DFT results

Compound, Symmetry, System, experimental value, Functional, Result
Al4CuRh, "I422, No. 97", "neutral missing aluminum atom, 24-atom supercell, elemental reference states", -, GGA-PBE, defect formation energy 1.56 eV
SnO2, "P42/nmc, No. 137", -, SnO2 (P42/mnm): band gap = 3.5 eV (approximate), HSE, calculated smallest direct gap 2.334 eV